Computed values

α-Al2O3 in R-3c, Tc on Al's site, charge +3, spin 1/2, about C1 symmetry, nucleus: Al with 6 O at 1.79 to 2.11 Å, 2.91 Å from the atom with the most spin; PBEsol on HSE06 geometries; quadrupole coupling eQVzz/h of ²⁷Al: -3.88 MHz; net spin on the atom (in its Voronoi cell): 0.007 electrons